First-principles data

Compound & Symmetry & Method & PDOS(E_F) of lanthanum 5d orbitals per eV per atom of La & PDOS(E_F) of lanthanum 4f orbitals per eV per atom of La & PDOS(E_F) of gold 5d orbitals per eV per atom of Au & PDOS(E_F) of gallium 4s orbitals per eV per atom of Ga & PDOS(E_F) of gallium 4p orbitals per eV per atom of Ga \\
\hline
LaAu₄Ga & Cmcm & r²SCAN & 0.71 & 0.097 & 0.088 & 0.075 & 0.60 \\